First-principles data

Calculations on an O atom (neighbours Ga at 1.95 Å (which has 4 O), In at 2.10 Å (6 O), In at 2.12 Å (6 O); 3.27 Å from the defect) at an O vacancy (charge 0; the missing O was bonded to 1 Ga and 2 Zn; nearest metals Ga at 1.6 Å, Zn at 1.7 Å, Zn at 1.7 Å, Zn at 3.0 Å and Zn at 3.2 Å) in amorphous 5:1:3 indium-gallium-zinc oxide with r²SCAN (remark: not checked against measurements; a learned potential made the glass; with the core hole its sign may differ) yield an O 1s BE shift (initial state only) vs. mean O BE of the defect-free film of -0.05 eV and an O 1s BE shift (initial state only, same atom, defective minus pristine) of -0.20 eV.

With r²SCAN, we obtain for an O atom (bonded to 1 In, 1 Ga and 1 Zn; 2.93 Å from the defect) at interstitial H (charge -1; as H on metal; nearest metals Ga at 1.6 Å, Zn at 3.0 Å, In at 3.0 Å, Zn at 3.1 Å and Ga at 3.2 Å) in a-InGaZnO₄ model prepared by cooling at 270 K/ps (remark: not checked against measurements; a learned potential made the glass; usually not the lowest form at this charge; includes a lasting rearrangement of the glass; without the cell's charged background, about 0.2 eV higher per unit of positive charge; with the core hole its sign may differ) an O 1s BE shift (initial state only) vs. mean O BE of the defect-free film of -0.44 eV and an O 1s BE shift (initial state only, same atom, defective minus pristine) of -0.10 eV.

With r²SCAN, we obtain for an O atom (bonded to 2 In, 1 Ga and 1 Zn; to 2 In and 1 Ga without the defect; 3.85 Å from the defect) at interstitial H (charge +1; as a hydroxyl; nearest metals Zn at 2.3 Å, Ga at 2.4 Å, Ga at 2.7 Å, Zn at 2.9 Å and Zn at 3.1 Å) in amorphous 1:1:2 indium-gallium-zinc oxide (remark: not checked against measurements; a learned potential made the glass; includes a lasting rearrangement of the glass; without the cell's charged background, about 0.2 eV higher per unit of positive charge; with the core hole its sign may differ) an O 1s BE shift (initial state only) vs. mean O BE of the defect-free film of -0.42 eV and an O 1s BE shift (initial state only, same atom, defective minus pristine) of 0.65 eV.

Calculations on an O atom (bonded to 3 In and 1 Zn; 3.59 Å from the defect) at an O vacancy (charge +2; the missing O was bonded to 2 In and 2 Zn; nearest metals In at 2.0 Å, Zn at 2.3 Å, Zn at 2.3 Å, In at 3.0 Å and Zn at 3.4 Å) in amorphous 3:1:1 indium-gallium-zinc oxide with r²SCAN (remark: not checked against measurements; a learned potential made the glass; includes a lasting rearrangement of the glass; without the cell's charged background, about 0.2 eV higher per unit of positive charge; with the core hole its sign may differ) yield an O 1s BE shift (initial state only) vs. mean O BE of the defect-free film of 0.09 eV and an O 1s BE shift (initial state only, same atom, defective minus pristine) of 0.50 eV.

With r²SCAN, we obtain for an O atom (bonded to 1 In and 2 Ga; 2.86 Å from the defect) at interstitial H (charge -1; as a hydroxyl; nearest metals Ga at 2.4 Å, Ga at 2.5 Å, In at 2.6 Å, Ga at 2.7 Å and In at 2.9 Å) in amorphous 1:4:1 indium-gallium-zinc oxide (remark: not checked against measurements; a learned potential made the glass; metals trap two of the electrons, and in HSE06 such forms are almost never as stable as charge +1; includes a lasting rearrangement of the glass; without the cell's charged background, about 0.2 eV higher per unit of positive charge; with the core hole its sign may differ) an O 1s BE shift (initial state only) vs. mean O BE of the defect-free film of -0.01 eV and an O 1s BE shift (initial state only, same atom, defective minus pristine) of 0.22 eV.

With r²SCAN, we obtain for an O atom (bonded to 2 In and 2 Zn; 3.09 Å from the defect) at interstitial H (charge -1; as H on metal; nearest metals Zn at 1.7 Å, Zn at 1.8 Å, In at 2.2 Å, Zn at 3.3 Å and Zn at 3.3 Å) in indium zinc oxide (amorphous, 1 In per 1 Zn) (remark: not checked against measurements; a learned potential made the glass; usually not the lowest form at this charge; includes a lasting rearrangement of the glass; without the cell's charged background, about 0.2 eV higher per unit of positive charge; with the core hole its sign may differ) an O 1s BE shift (initial state only) vs. mean O BE of the defect-free film of 0.07 eV and an O 1s BE shift (initial state only, same atom, defective minus pristine) of -0.42 eV.

Calculations on an O atom (bonded to 1 In and 2 Ga; to 1 In, 2 Ga and 1 Zn without the defect; 2.48 Å from the defect) at an O vacancy (charge 0; the missing O was bonded to 2 In and 1 Ga; nearest metals In at 2.2 Å, In at 2.3 Å, Ga at 2.9 Å, In at 3.0 Å and Zn at 3.4 Å) in amorphous 2:3:1 indium-gallium-zinc oxide with r²SCAN (remark: not checked against measurements; a learned potential made the glass; it may ionize in a larger cell; with the core hole its sign may differ) yield an O 1s BE shift (initial state only) vs. mean O BE of the defect-free film of 0.40 eV and an O 1s BE shift (initial state only, same atom, defective minus pristine) of 0.22 eV.

With r²SCAN, we obtain for an O atom (bonded to 2 In and 1 Ga; 2.20 Å from the defect) at interstitial H (charge -1; as H on metal; nearest metals Ga at 1.8 Å, In at 1.9 Å, Ga at 2.8 Å, In at 3.1 Å and In at 3.3 Å) in amorphous 2:2:1 indium-gallium-zinc oxide (remark: not checked against measurements; a learned potential made the glass; usually not the lowest form at this charge; without the cell's charged background, about 0.2 eV higher per unit of positive charge; with the core hole its sign may differ) an O 1s BE shift (initial state only) vs. mean O BE of the defect-free film of -0.31 eV and an O 1s BE shift (initial state only, same atom, defective minus pristine) of -0.12 eV.

With r²SCAN, we obtain for an O atom (bonded to 2 In and 1 Ga; 2.85 Å from the defect) at an O vacancy (charge +2; the missing O was bonded to 2 In and 1 Ga; nearest metals In at 2.1 Å, In at 2.7 Å, Ga at 3.0 Å, Ga at 3.1 Å and Ga at 3.2 Å) in indium gallium oxide (amorphous, 1 In per 1 Ga) (remark: not checked against measurements; a learned potential made the glass; includes a lasting rearrangement of the glass; without the cell's charged background, about 0.2 eV higher per unit of positive charge; with the core hole its sign may differ) an O 1s BE shift (initial state only) vs. mean O BE of the defect-free film of 0.03 eV and an O 1s BE shift (initial state only, same atom, defective minus pristine) of -0.23 eV.

Calculations on an O atom (bonded to 2 In and 1 Ga; 3.85 Å from the defect) at interstitial H (charge +1; as a hydroxyl; nearest metals In at 2.5 Å, In at 2.6 Å, In at 2.8 Å, In at 2.9 Å and In at 2.9 Å) in indium gallium oxide (amorphous, 3 In per 1 Ga) with r²SCAN (remark: not checked against measurements; a learned potential made the glass; without the cell's charged background, about 0.2 eV higher per unit of positive charge; with the core hole its sign may differ) yield an O 1s BE shift (initial state only) vs. mean O BE of the defect-free film of -0.54 eV and an O 1s BE shift (initial state only, same atom, defective minus pristine) of 0.14 eV.

With r²SCAN, we obtain for an O atom (bonded to 3 In and 1 Zn; to 4 In without the defect; 2.97 Å from the defect) at interstitial H (charge -1; as H on metal; nearest metals Zn at 1.7 Å, In at 1.8 Å, Zn at 3.0 Å, In at 3.2 Å and In at 3.3 Å) in amorphous In-Zn oxide (In:Zn = 2:1) (remark: not checked against measurements; a learned potential made the glass; usually not the lowest form at this charge; without the cell's charged background, about 0.2 eV higher per unit of positive charge; with the core hole its sign may differ) an O 1s BE shift (initial state only) vs. mean O BE of the defect-free film of 0.22 eV and an O 1s BE shift (initial state only, same atom, defective minus pristine) of 0.03 eV.

Calculations on an O atom (bonded to 4 In; 3.57 Å from the defect) at interstitial H (charge -1; as H on metal; nearest metals In at 1.9 Å, In at 2.0 Å, In at 2.2 Å, In at 3.2 Å and Zn at 3.3 Å) in indium zinc oxide (amorphous, 5 In per 1 Zn) with r²SCAN (remark: not checked against measurements; a learned potential made the glass; usually not the lowest form at this charge; without the cell's charged background, about 0.2 eV higher per unit of positive charge; with the core hole its sign may differ) yield an O 1s BE shift (initial state only) vs. mean O BE of the defect-free film of 0.11 eV and an O 1s BE shift (initial state only, same atom, defective minus pristine) of -0.26 eV.

With r²SCAN, we obtain for an O atom (neighbours Zn at 1.88 Å (which has 3 O), Ga at 1.97 Å (4 O), Zn at 2.04 Å (4 O), Zn at 2.07 Å (4 O); 2.38 Å from the defect) at an O vacancy (charge +2; the missing O was bonded to 1 Ga and 3 Zn; nearest metals Ga at 2.1 Å, Zn at 2.4 Å, Zn at 2.4 Å, Zn at 2.6 Å and Zn at 2.9 Å) in amorphous 1:3:6 indium-gallium-zinc oxide (remark: not checked against measurements; a learned potential made the glass; includes a lasting rearrangement of the glass; without the cell's charged background, about 0.2 eV higher per unit of positive charge; with the core hole its sign may differ) an O 1s BE shift (initial state only) vs. mean O BE of the defect-free film of 0.81 eV and an O 1s BE shift (initial state only, same atom, defective minus pristine) of 1.07 eV.

Calculations on an O atom (bonded to 2 In and 1 Zn; to 2 In and 2 Zn without the defect; 3.30 Å from the defect) at an O vacancy holding one H (charge -1; as H on metal; the missing O was bonded to 4 In; nearest metals In at 1.9 Å, In at 2.4 Å, In at 2.7 Å, In at 2.9 Å and In at 3.5 Å) in amorphous In-Ga-Zn oxide (In:Ga:Zn = 2:1:1) with r²SCAN (remark: not checked against measurements; a learned potential made the glass; it may ionize in a larger cell; metals trap two of the electrons, and in HSE06 such forms are almost never as stable as charge +1; without the cell's charged background, about 0.2 eV higher per unit of positive charge; with the core hole its sign may differ) yield an O 1s BE shift (initial state only) vs. mean O BE of the defect-free film of -0.15 eV and an O 1s BE shift (initial state only, same atom, defective minus pristine) of -0.34 eV.

Calculations on the model's only O atom bonded to three Hf and one Ga in the amorphous HfO2 in a stack of a-HfO₂/a-InGa₃Zn₂O₈ stack with PBEsol on HSE06 geometries (remark: atoms' shifts narrowly missed their lab check; one small model of the interface; includes this model's interface dipole) yield an initial-state O 1s BE shift vs. the mean BE inside a-InGa₃Zn₂O₈ of -0.08 eV.